* gas-phase reaction MoO2Br2 + HOSiH2OSiH2OH → MoO(OSiH2OSiH2OH)(OH)Br2, second reactant: a molecular model of a pair of neighbouring silanols; surface modeled: silica: ωB97X-D3(BJ) (remark: the new group bends back onto the metal, which a surface may not allow) ΔS_r(T = 298 K, P = 1 bar) -210.7 J/(mol K), ΣZPE(products) − ΣZPE(reactants) 7.1 kJ mol⁻¹
* vapor-phase SiH4 addition to MoO2Cl2 producing Mo(SiH3O)(OH)Cl2: ωB97X-D3(BJ) ΔS_r(T = 298 K, P = 1 bar) -105.8 J/(mol K), ΣZPE(products) − ΣZPE(reactants) 12.6 kJ mol⁻¹
* gas-phase reaction TiI4 + N2H4 → Ti(NH2NH)I3 + HI: ωB97X-D3(BJ) ΔS_r(T = 298 K, P = 1 bar) 3.3 J/(mol K), ΣZPE(products) − ΣZPE(reactants) -13.7 kJ mol⁻¹
* homogeneous gas reaction in which IrF6 and SiH2Cl2 swap ligands to yield IrHF5 and SiHCl2F: ωB97X-D3(BJ) ΔS_r(T = 298 K, P = 1 bar) 36.8 J/(mol K), ΣZPE(products) − ΣZPE(reactants) -1.2 kJ mol⁻¹